ZrHfO₄ (No. 7), W-for-Hf substitution next to a La-for-Zr substitution, polar orthorhombic phase, Hf and Zr in alternate (001) planes, charge -2, spin 3/2, about C1 symmetry, nucleus: O with 2 Zr at 2.01 to 2.14 Å and 1 W at 2.06 Å, 2.06 Å from the atom with the most spin / r²SCAN on HSE06 geometries (remark: the sign means little, as η is near 1) / quadrupole coupling eQVzz/h of ¹⁷O: -2.03 MHz
corundum (Al₂O₃), Hf-for-Al substitution next to a Hf-for-Al substitution, charge 0, spin 1, about Ci symmetry, nucleus: O with 3 Al at 1.83 to 1.98 Å and 1 Hf at 2.08 Å, 2.08 Å from the atom with the most spin, mean of 2 alike / r²SCAN on HSE06 geometries (remark: the ground state is unsure; the sign means little, as η is near 1) / quadrupole coupling eQVzz/h of ¹⁷O: -1.97 MHz